DFT results

Pb4Sn2SeSTe4 (space group Cm) by GGA-PBEsol -> volume 30.4 Å³/atom